{"formula": "Sc2In", "sg": "P63/mmc", "case": "-3.6% biaxial strain in the (10-10) plane, other dimensions held", "xc": "PET-OMAD-S (machine-learned potential)", "elastic strain energy [meV/atom]": 29.57, "average in-plane stress (tensile positive) [GPa]": -6.490}
{"formula": "alpha-Zr2N2S", "case": "(11-20)-plane biaxial strain: -1.2%", "xc": "GGA-PBEsol", "me* [mₑ]": 0.43}
{"formula": "CdMn2ZnSe4", "sg": "Pm", "xc": "GGA-PBE", "remark": "not the ground state", "magnetic moment per atom [Bohr magnetons per atom]": 1.2}
{"formula": "Ge3Si3N8", "sg": "Cc", "case": "(100)-plane biaxial strain: -1%", "xc": "PET-OMAD-S (machine-learned potential)", "elastic strain energy [meV/atom]": 2.690, "average in-plane stress (tensile positive) [GPa]": -3.826}
{"formula": "tin dioxide", "sg": "Fd-3m", "case": "fixed TiO2 cell", "xc": "LDA", "calculated Eg [eV]": 3.5, "experimental value": "unstrained SnO2 (rutile, P42/mnm): band gap = 3.7 eV"}
{"formula": "B2NP", "sg": "Amm2", "xc": "HSE06@PBE", "calculated minimum vertical band gap [eV]": 1.919}
{"formula": "Fe6Sn4C", "sg": "P63/mmc", "xc": "GGA-PBE", "E_form [eV atom⁻¹]": 0.0}
{"formula": "Cu2CoAl", "sg": "P3m1", "case": "fixed Ir2CoAl cell", "xc": "LDA (VWN)", "electronic DOS in a window of about ±0.2 eV centered on the Fermi energy [states/eV per atom]": 0.802, "mean Fermi speed [10⁵ m/s]": 3.071, "degree of spin polarisation around EF [%]": -44.77}
{"formula": "TiTaW2Co12", "sg": "Amm2", "case": "+0.75% biaxial strain in the (001) plane", "xc": "GGA-PBE", "electronic DOS in a window of about ±0.4 eV centered on the Fermi energy [states/eV per atom]": 0.946}
{"formula": "lutetium hexaboride", "sg": "Pm-3m", "xc": "GGA-PBEsol", "E_form [eV atom⁻¹]": -0.3}
{"formula": "Ti2CdSi", "sg": "Pmmm", "xc": "GGA-PBEsol", "minimum optical phonon frequency ω_min at the Γ point (imaginary modes negative) [1/cm]": 116.6}
{"formula": "LiNi6P4", "sg": "P-6m2", "xc": "GGA-PBE", "remark": "without LO-TO splitting", "highest-frequency Γ mode without LO–TO splitting [1/cm]": 421}
{"formula": "InAgO", "sg": "C2/m", "xc": "GGA-PBE", "minimum optical phonon frequency ω_min at the Γ point (imaginary modes negative) [1/cm]": -44.39}
{"formula": "Al2AsSb", "sg": "R3m", "case": "+1.5% shear strain between [1-100] and [0001]", "xc": "LDA", "elastic strain energy [meV/atom]": 0.533, "shearing stress [GPa]": 0.442}
{"formula": "KAuMnS2", "sg": "I-4m2", "xc": "GGA-PBEsol", "remark": "not the ground state", "cell volume per atom [A^3/atom]": 22}
{"formula": "Sn3Zn3As4", "sg": "P-42m", "xc": "PET-OMat-S (machine-learned potential)", "remark": "without LO-TO splitting", "highest-frequency Γ mode without LO–TO splitting [1/cm]": 162}
{"formula": "RuNiSi4", "sg": "R-3m", "case": "at 2.5 GPa", "xc": "GGA-PBEsol", "cell volume per atom [A^3/atom]": 14}
{"formula": "silica", "sg": "P1", "case": "(001)-plane biaxial strain: +2%", "xc": "Tersoff (force field)", "elastic strain energy [meV/atom]": 4.117, "average in-plane stress (tensile positive) [GPa]": 1.303}
{"formula": "As8Te9", "sg": "R-3m", "xc": "PBE+D3(BJ)", "ρ [g/cm3]": 6.535, "mean nearest-neighbour distance [angstrom]": 2.827, "lattice parameter a [angstrom]": 4.025, "c [angstrom]": 94.95, "first-shell ⟨d⟩ at the As site [angstrom]": 2.856}
{"formula": "PdNiSi2", "sg": "Pmn21", "case": "(100)-plane biaxial strain: -2%", "xc": "vdW-DF-C09", "electronic DOS in a window of about ±0.2 eV centered on the Fermi energy [states/eV per atom]": 0.242}
{"formula": "tungsten sulfoselenide", "sg": "P-6m2", "case": "(0001)-plane biaxial strain: +2.4%", "xc": "PBE+D3(BJ)", "mh* (harmonic average over directions) [mₑ]": 0.658, "elastic strain energy [meV/atom]": 16.98, "average in-plane stress (tensile positive) [GPa]": 5.898}
{"formula": "PtOTe", "sg": "P3m1", "xc": "rVV10", "single-crystal elastic constant C44 [GPa]": 6.43}
{"formula": "BST50", "sg": "P4/mmm", "case": "(110)-plane biaxial strain: -1.5%", "xc": "r²SCAN", "out-of-plane strain ε⊥ for the (110) orientation [%]": 0.898}
{"formula": "Cu3Ag3Sn2", "sg": "P4mm", "case": "external pressure of 5 GPa", "xc": "RPBE", "electronic DOS in a window of about ±0.2 eV centered on the Fermi energy [states/eV per atom]": 0.293}
{"formula": "Fe2PtNi9", "sg": "P4/mmm", "case": "ε_[100] = +1%, uniaxial", "xc": "GGA-PBE", "magnetic moment per atom [Bohr magnetons per atom]": 1.0}
{"formula": "BiCl3", "sg": "Pm-3m", "case": "+2% biaxial strain in the (001) plane, other dimensions held", "xc": "HSEsol", "calculated Eg [eV]": 1.6}
{"formula": "1T-palladium ditelluride", "case": "external pressure of 1.5 GPa", "xc": "r²SCAN", "relative volume change [%]": -2.747}
{"formula": "Mn6GaCuN2", "sg": "Fm-3m", "xc": "LDA", "calculated Eg [eV]": 0.0}
{"formula": "MoSSe", "sg": "P-6m2", "xc": "optB88-vdW", "cell volume per atom [A^3/atom]": 20}
{"formula": "Mg2GeBr6", "case": "sheet, on the lattice of Mg2SnBr6", "xc": "GGA-PBEsol", "E_vac − E_VBM [eV]": 6.6}
{"formula": "Ir2NiSi6", "sg": "Immm", "xc": "MACE-MPA-0 (machine-learned potential)", "remark": "without LO-TO splitting", "highest-frequency Γ mode without LO–TO splitting [1/cm]": 354}
{"formula": "indium fluoride", "sg": "P-3m1", "xc": "GGA-PBEsol", "remark": "without LO-TO splitting", "highest-frequency Γ mode without LO–TO splitting [1/cm]": 537}